First-principles data

According to MS1, SrAg$_2$Te$_2$ (P$\bar{3}$m1) has a formation energy of -0.78 eV/atom.